{"formula": "Ca2ZnHgAs2", "sg": "Cm", "xc": "r2SCAN+rVV10+SOC", "ΔH_mix relative to CaZnAs (C2/m) and CaHgAs (C2/m) [meV/atom]": -22.15}